Computed values

r2SCAN+rVV10 with HSE06 band edges run on tetragonal aluminum thiophosphate (P-42c, no. 112), beryllium dopant on an aluminum site, growth conditions giving the lowest defect formation energy (remark: further charges may be stable) finished: formation energy at the VBM for charge state 0 = 1.02 eV, formation energy at the VBM for charge state -1 = 2.15 eV
r2SCAN+rVV10 run on Zr₀.₈₅₇W₀.₁₄₃S₂ (P-3m1, no. 164), randomly mixed alloy finished: volume per atom = 22.2 Å^3/atom
r2SCAN meta-GGA run on monoclinic tungsten trioxide (P2₁/c, no. 14), (010)-oriented surface, outermost layer W, subsurface O finished: position of filled surface states above the valence band edge = 0.10 eV, mean in-plane tensile surface stress = 0.8 N/m
r2SCAN meta-GGA run on skutterudite Co2Ge3S3 (R-3), (10-11) surface, ending in GeS2 over Ge, from the bulk band edges finished: ionisation energy = 4.71 eV
PBE0 run on w-aluminum nitride, complex formed by a beryllium dopant on an aluminum site and a calcium dopant on an aluminum site (remark: the host may rearrange around Be_Al–Ca_Al(+1)) finished: ε(0/+) − Ev = 1.04 eV
r2SCAN+rVV10 run on trigonal ordered Cd₀.₅Zn₀.₅Se (P3m1, no. 156), (10-12)-oriented surface, outermost layer a half-occupied layer of Se, subsurface CdSe, from the bulk band edges finished: EA = 4.94 eV
r2SCAN with HSE06 band edges run on monoclinic InLi₄AsO₆ (C2, no. 5), lithium vacancy, under growth conditions most conducive to the defect, on the 2a site at (0, 0.29, 0) (remark: further charges may be stable) finished: ΔHf (EF = E_VBM + Eg/2) = 0.91 eV
HSE06 hybrid DFT run on tetragonal Al₂CuAgTe₄ (I-4, no. 82), interstitial hydrogen atom finished: ε(-/+) − Ev = 0.67 eV, Ec − ε(-/+) = 1.45 eV
r2SCAN with HSE06 band edges run on monoclinic Hf₄Ca₃SrO₁₂ (Pm, no. 6), interstitial hydrogen atom, growth conditions giving the lowest defect formation energy finished: formation energy at the VBM for charge state +1 = -2.06 eV, formation energy at the VBM for charge state -1 = 6.63 eV
r2SCAN meta-GGA run on trigonal PdRb₂C₂ (P-3m1, no. 164), (10-10)-oriented surface, outermost layer Rb, subsurface PdC₂, from the bulk band edges finished: ionisation energy = 2.16 eV
r2SCAN with HSE06 band edges run on tetragonal Ag₆SiO₈Se (I4₁/amd, no. 141), interstitial hydrogen atom, atomic chemical potentials pinned by the products of host decomposition (remark: further charges may be stable) finished: ΔHf (EF = E_VBM + Eg/2) = 0.87 eV
r2SCAN with HSE06 band edges run on 2-manganese tetraphosphide, nitrogen dopant on a phosphorus site, Wyck. 2i, x/a = 0.4, y/b = 0.3, z/c = 0.96 finished: PL FWHM (300 K, hole capture, initial charge -1) = 0.35 eV